Crystal & System & Theory & Remark & Result \\
\hline
Ru at the Σ9 (114)[1-10] symmetric tilt grain boundary in bcc Mo & one solute atom per 0.84 nm² & RPBE & the same calculation in r2SCAN missed its lab check & segregation energy at the most stable site, relative to a substitutional site in bulk Mo (negative = favorable segregation) -1.06 eV \\
the gas-phase dissociative ionization e⁻ + ZnEt(NiPr2) → Zn(NiPr2) + C2H5⁺ + 2 e⁻ & - & ωB97M-V//ωB97X-D3(BJ) & not checked against measurements & thermochemical threshold E_th(0 K) 11.03 eV \\
cleavage of the Si–N bond of Si(OH)2-NH in cyclic Si(OH)2NH(SiH2NH)3, a cluster model for silicon nitride, by aqueous OH⁻ & 3 added explicit waters, c(etchant) = 1 mol/L, along the associative path & LC-ωPBE-D3(BJ)/SMD//B3LYP-D4 & this method missed its lab check; in ωB97M-V/SMD it lies below a neighboring minimum, so is no barrier from that side & G_rel of the 2nd TS (H transfer, 25 °C, reference: reactants at infinite separation) 55.5 kJ mol⁻¹; ΔG of TS3 vs. separated reactants (Si-N bond breaking, 2 H transfers, 25 °C) 59.4 kJ mol⁻¹ \\
amorphous SiO2 with 4.1 OH per nm² & surface O atom (bonded to H and Si, and to Hf of the adsorbate; 0.3 Å below the adsorbate-free surface's top heavy atom) beside the adsorbed product of the step (O)2HfCl2* + H2O → (O)2HfCl(OH)* + HCl (earlier: HfCl4 binds at O-H and loses Cl as HCl, then the grafted group loses Cl as HCl to another O-H), coverage 0.69 per nm² & PBEsol ΔSCF on r2SCAN+rVV10 geometries & its lab check passed, but had no case like this; one small patch, and a learned potential made the glass; the surface is metastable, as it has a lower form; the product may have lower forms & O 1s binding energy (referenced to the vacuum level of the adsorbate-free surface, calibrated to one measured line) 539.72 eV; O 1s core-level shift with respect to the substrate line 1.56 eV \\
interstitial C at the Σ3 (112)[1-10] symmetric tilt grain boundary in L12 Al3Sc & 1.22 solute atoms per nm² & r2SCAN & - & nearest-neighbour C–Al spacing (minimum) 1.98 Å; nearest-neighbour C–Sc spacing (minimum) 2.18 Å; additional expansion perpendicular to the boundary plane vs. the clean boundary 0.02 Å \\
wurtzite-structure GaN containing 8.33 at.% zinc and 8.33 at.% titanium relative to total cations & (0001) epitaxial film, 0% biaxial strain, alloy modeled by one Ga40Zn4Ti4N48 SQS & r2SCAN+rVV10 & - & mean Bader charge on Ga atoms 1.67 e; mean Bader charge on Zn atoms 1.12 e; mean Bader charge on Ti atoms 2.04 e; mean Bader charge on N atoms -1.65 e \\
isolated neutral Mn–W atom pair & lowest electronic state found, positive when W carries the partial positive charge & scalar-relativistic r2SCAN & - & electric dipole moment at an internuclear distance of 1.3 Å 0.08 D; electric dipole moment at an internuclear distance of 1.4 Å 0.04 D; electric dipole moment at an internuclear distance of 1.5 Å 0.02 D; electric dipole moment at an internuclear distance of 1.6 Å -0.03 D; electric dipole moment at an internuclear distance of 1.8 Å -0.33 D; electric dipole moment at an internuclear distance of 2 Å -0.87 D \\
AlN (aluminium nitride) & antimony substituting for nitrogen (Sb_N), most stable geometry for each charge state & DD-r2SCAN & not checked against measurements & (+/2+) double donor level above the valence band 1.86 eV; dε(+2/+1)/dP, referenced to the VBM 7 meV/GPa; pressure coefficient of the depth of the (+2/+1) charge transition level below the conduction band edge 37 meV/GPa \\